PBE0-D3(BJ)/SMD//B3LYP-D4 run on H₃PO₄-assisted water attack on Si(OH)₃–OB(OH)₂ with Si–O bond rupture in the aqueous phase (molecular model of borosilicate glass), 3 further explicit waters, etchant at 1 mol/L, an alternative to the lowest path found, associative path (remark: this method missed its lab check) finished: largest free energy barrier at 25 °C measured from the reactants or any preceding minimum = 71.4 kJ mol⁻¹
r2SCAN-D4/SMD//B3LYP-D4 run on the aqueous cleavage of the Ge-Si bond of Ge(GeH3)2(OH)-SiH3 (a cluster model of SiGe) by OH⁻, 3 further explicit waters, etchant at 1 mol/L, associative path (remark: this method missed its lab check; ωB97M-V's barriers for Ge and SiGe are far above those from measured etch rates) finished: largest free energy barrier at 25 °C measured from the reactants or any preceding minimum = 85.7 kJ mol⁻¹, log₁₀(k_TST/s⁻¹) per bond (25 °C, [etchant] = 1 M) = -2.2
LC-ωPBE-D3(BJ)/SMD//B3LYP-D4 run on Si-O bond-breaking step in PSG wet etching by aqueous HF (cluster model Si(OH)₃-OPO(OH)₂), 3 further explicit waters, etchant at 1 mol/L, an alternative to the lowest path found, associative path (remark: this method missed its lab check) finished: largest free energy barrier at 25 °C measured from the reactants or any preceding minimum = 43.5 kJ mol⁻¹
LC-ωPBE-D3(BJ)/SMD//B3LYP-D4 run on aqueous Si-O scission with HF₂⁻ as the etching species (Si(OH)₃-OSiH₃ cluster for SiO₂), 4 further explicit waters, etchant at 1 mol/L, associative path (remark: this method missed its lab check) finished: largest free energy barrier at 25 °C measured from the reactants or any preceding minimum = 57.1 kJ mol⁻¹, log₁₀(k_TST/s⁻¹) per bond (25 °C, [etchant] = 1 M) = 2.8
ωB97M-V/SMD//B3LYP-D4 run on aqueous cleavage of the Si-O bond of Si(CH3)3-OSiH3 (a cluster model of a low-k organosilicate) by HO2⁻ (keeping its O-O bond), 3 further explicit waters, etchant at 1 mol/L, associative path (remark: this method missed its lab check) finished: largest free energy barrier at 25 °C measured from the reactants or any preceding minimum = 59.2 kJ mol⁻¹, log₁₀(k_TST/s⁻¹) per bond (25 °C, [etchant] = 1 M) = 2.4, log10 of the bimolecular Eyring rate constant per bond (L mol⁻¹ s⁻¹, 25 °C, dilute limit) = 2.4
r2SCAN-D4/SMD//B3LYP-D4 run on aqueous reaction Si(NH₂)₂F-NHSiH₃ + HF₂⁻ (Si–N scission, SiN_x cluster model), no further explicit waters, etchant at 1 mol/L, associative path (remark: this method missed its lab check; probably overstates the barrier, as another protonated group would leave first; with so few waters the separated reactants lie too high, so the etchant seems too reactive; ωB97M-V's Si-N barriers are far below those from measured etch rates) finished: Gibbs free energy barrier at 25 °C (largest rise from the reactants or any preceding minimum, including off-path minima) = 55.3 kJ mol⁻¹, log₁₀(k_TST/s⁻¹) per bond (25 °C, [etchant] = 1 M) = 3.1
ωB97M-V/C-PCM//B3LYP-D4 run on Si(OSiH₃)₃–OH + H2O (aqueous Si–O cleavage assisted by H₃PO₄, SiO₂ cluster model), 3 further explicit waters, etchant at 1 mol/L, associative path (remark: this method missed its lab check) finished: largest free energy barrier at 25 °C measured from the reactants or any preceding minimum = 80.2 kJ mol⁻¹, log₁₀(k_TST/s⁻¹) per bond (25 °C, [etchant] = 1 M) = -1.3
r2SCAN-D4/SMD//B3LYP-D4 run on aqueous-phase H₃O⁺-mediated hydrolysis of the Si–O linkage in phosphosilicate glass modeled as the SiF₃-OPO(OH)₂ cluster, 3 further explicit waters, etchant at 1 mol/L, associative path (remark: this method missed its lab check; probably too high, as the hydronium must stay beside the bond) finished: Gibbs free energy barrier at 25 °C (largest rise from the reactants or any preceding minimum, including off-path minima) = 28.1 kJ mol⁻¹, log₁₀(k_TST/s⁻¹) per bond (25 °C, [etchant] = 1 M) = 7.9
ωB97M-V/SMD//B3LYP-D4 run on oxidation of the Ge–H bond in the germanium cluster model Ge(GeH₃)₂F-H by HO₂⁻ in water, 3 further explicit waters, etchant at 1 mol/L, multistep oxidation (remark: this method missed its lab check; probably too high, as this functional overestimates saddles with a long O-O bond; ωB97M-V's barriers for Ge and SiGe are far above those from measured etch rates) finished: largest free energy barrier at 25 °C measured from the reactants or any preceding minimum = 121.3 kJ mol⁻¹, log₁₀(k_TST/s⁻¹) per bond (25 °C, [etchant] = 1 M) = -8.5, log10 of the bimolecular Eyring rate constant per bond (L mol⁻¹ s⁻¹, 25 °C, dilute limit) = -6.1
PBE0-D3(BJ)/SMD//B3LYP-D4 run on aqueous Si–N bond cleavage in Si(OH)₃-NHSiH₃ (Si3N4 cluster model) by H2O with the assistance of H₃PO₄, 3 further explicit waters, etchant at 1 mol/L, associative path (remark: this method missed its lab check; ωB97M-V's Si-N barriers are far below those from measured etch rates) finished: largest free energy barrier at 25 °C measured from the reactants or any preceding minimum = 40.6 kJ mol⁻¹, log₁₀(k_TST/s⁻¹) per bond (25 °C, [etchant] = 1 M) = 5.7
LC-ωPBE-D3(BJ)/SMD//B3LYP-D4 run on aqueous cleavage of the Si-O bond of Si(CH3)2(CH2OC(O)(C(CH3)(=CH2)))-OCH2CH3 by acid hydrolysis with H3O⁺, 3 further explicit waters, etchant at 1 mol/L, associative path (remark: this method missed its lab check) finished: largest free energy barrier at 25 °C measured from the reactants or any preceding minimum = 69.2 kJ mol⁻¹, log₁₀(k_TST/s⁻¹) per bond (25 °C, [etchant] = 1 M) = 0.7
ωB97M-V/C-PCM//B3LYP-D4 run on the aqueous cleavage of the Si-H bond of SiH2(SiH3)-H (a cluster model of silicon) by OH⁻, 3 further explicit waters, etchant at 1 mol/L, associative path (remark: this method missed its lab check) finished: largest free energy barrier at 25 °C measured from the reactants or any preceding minimum = 62.9 kJ mol⁻¹, log₁₀(k_TST/s⁻¹) per bond (25 °C, [etchant] = 1 M) = 1.8
r2SCAN-D4/SMD//B3LYP-D4 run on reaction of OH⁻(aq) with the silicon nitride model cage Si₄(NH)₆ that breaks the Si–N bond of Si(OH)-NH at one corner (remaining corners terminated with H), 3 further explicit waters, etchant at 1 mol/L, associative path (remark: this method missed its lab check; ωB97M-V's Si-N barriers are far below those from measured etch rates) finished: largest free energy barrier at 25 °C measured from the reactants or any preceding minimum = 63.6 kJ mol⁻¹, log₁₀(k_TST/s⁻¹) per bond (25 °C, [etchant] = 1 M) = 1.6
LC-ωPBE-D3(BJ)/SMD//B3LYP-D4 run on aqueous cleavage of the Si-Si bond of SiH2(OH)-SiH2PH2 (a cluster model of phosphorus-doped silicon) by water, 3 further explicit waters, in pure water, direct path with no adduct (remark: this method missed its lab check) finished: largest free energy barrier at 25 °C measured from the reactants or any preceding minimum = 118.5 kJ mol⁻¹, log₁₀(k_TST/s⁻¹) per bond (pure H₂O, 25 °C) = -8.0
LC-ωPBE-D3(BJ)/SMD//B3LYP-D4 run on aqueous reaction of NH₃ with Si(OH)₃–NHSiH₃ (a molecular model of silicon nitride) to cleave the Si–N linkage, 3 further explicit waters, etchant at 1 mol/L, associative path (remark: this method missed its lab check; ωB97M-V's Si-N barriers are far below those from measured etch rates) finished: largest free energy barrier at 25 °C measured from the reactants or any preceding minimum = 85.3 kJ mol⁻¹, log₁₀(k_TST/s⁻¹) per bond (25 °C, [etchant] = 1 M) = -2.2
r2SCAN-D4/SMD//B3LYP-D4 run on aqueous reaction Si(NH₂)(OH)₂-OSiH₃ + H₃O⁺ (acid hydrolysis of the Si-O bond, silicon oxynitride cluster model), 3 further explicit waters, etchant at 1 mol/L, associative path (remark: this method missed its lab check; probably overstates the barrier, as another protonated group would leave first) finished: largest free energy barrier at 25 °C measured from the reactants or any preceding minimum = 32.4 kJ mol⁻¹, log₁₀(k_TST/s⁻¹) per bond (25 °C, [etchant] = 1 M) = 7.1